DFT results

Calculations on Re3MnIr4 (Pmm2) with r2SCAN meta-GGA yield a spin polarisation of the current, negative for the minority spin of 0.00 %, a lowest plasma frequency of any direction of 3.11 eV, a highest plasma frequency of any direction of 3.52 eV, a resistivity times mean free path of 14.8 10⁻¹⁶ Ω m², a resistivity times mean free path, along the best axis of 12.8 10⁻¹⁶ Ω m² and a resistivity times mean free path, along the worst axis of 17.7 10⁻¹⁶ Ω m².
Calculations on LaPtAl (Pnma) with r2SCAN meta-GGA yield a spin polarisation of the current, negative for the minority spin of 0.00 %, a lowest plasma frequency of any direction of 2.06 eV, a highest plasma frequency of any direction of 2.94 eV, a resistivity times mean free path of 30.8 10⁻¹⁶ Ω m², a resistivity times mean free path, along the best axis of 26.6 10⁻¹⁶ Ω m² and a resistivity times mean free path, along the worst axis of 41.4 10⁻¹⁶ Ω m².
Calculations on TaWCuAl3 (P63mc) with r2SCAN meta-GGA yield a spin polarisation of the current, negative for the minority spin of 0.00 %, a lowest plasma frequency of any direction of 3.20 eV, a highest plasma frequency of any direction of 3.27 eV, a resistivity times mean free path of 23.3 10⁻¹⁶ Ω m², a resistivity times mean free path, along the best axis of 22.4 10⁻¹⁶ Ω m² and a resistivity times mean free path, along the worst axis of 25.5 10⁻¹⁶ Ω m².
Calculations on CoAl (P213) with r2SCAN meta-GGA yield a spin polarisation of the current, negative for the minority spin of 0.00 %, a lowest plasma frequency of any direction of 1.91 eV, a highest plasma frequency of any direction of 1.91 eV, a resistivity times mean free path of 25.4 10⁻¹⁶ Ω m², a resistivity times mean free path, along the best axis of 25.4 10⁻¹⁶ Ω m² and a resistivity times mean free path, along the worst axis of 25.4 10⁻¹⁶ Ω m².
With r2SCAN meta-GGA, we obtain for manganese aluminum (Pnma) a spin polarisation of the current, negative for the minority spin of 61 %, a lowest plasma frequency of any direction of 3.87 eV, a highest plasma frequency of any direction of 5.72 eV, a resistivity times mean free path of 14.0 10⁻¹⁶ Ω m², a resistivity times mean free path, along the best axis of 9.1 10⁻¹⁶ Ω m² and a resistivity times mean free path, along the worst axis of 19.4 10⁻¹⁶ Ω m².
Calculations on YRu2Si2 (I4/mmm) with r2SCAN meta-GGA yield a spin polarisation of the current, negative for the minority spin of 0.00 %, a lowest plasma frequency of any direction of 4.25 eV, a highest plasma frequency of any direction of 5.55 eV, a resistivity times mean free path of 13.4 10⁻¹⁶ Ω m², a resistivity times mean free path, along the best axis of 9.9 10⁻¹⁶ Ω m² and a resistivity times mean free path, along the worst axis of 16.2 10⁻¹⁶ Ω m².
With r2SCAN meta-GGA, we obtain for ReRh (Pbcm) a spin polarisation of the current, negative for the minority spin of 0.00 %, a lowest plasma frequency of any direction of 4.48 eV, a highest plasma frequency of any direction of 5.18 eV, a resistivity times mean free path of 10.4 10⁻¹⁶ Ω m², a resistivity times mean free path, along the best axis of 9.0 10⁻¹⁶ Ω m² and a resistivity times mean free path, along the worst axis of 11.4 10⁻¹⁶ Ω m².
With r2SCAN meta-GGA, we obtain for B2 FeCo (Pm-3m) a spin polarisation of the current, negative for the minority spin of 81 %, a lowest plasma frequency of any direction of 7.20 eV, a highest plasma frequency of any direction of 7.20 eV, a resistivity times mean free path of 9.6 10⁻¹⁶ Ω m², a resistivity times mean free path, along the best axis of 9.6 10⁻¹⁶ Ω m² and a resistivity times mean free path, along the worst axis of 9.6 10⁻¹⁶ Ω m².